{"compound": "aqueous species Ni(C₅HF₆O₂)(H₂O)₄⁺", "system": "octahedral, triplet, ligand bound by 2 carbonyl O; ligand, in any protonation state: hexafluoroacetylacetonate", "method": "ωB97M-V/SMD//B3LYP-D4 with no outer waters", "Wiberg bond order from Ni to the ligand's carbonyl O": 0.19, "Ni–OH2 Wiberg bond index": 0.16}